Within rigid-ion Morse (force field), GeSi2O6 (C222) (-0.5% uniaxial strain along [001]) is found to have an E_strained − E_unstrained of 0.102 meV per atom and a uniaxial stress (+ tensile, − compressive) of -0.432 GPa.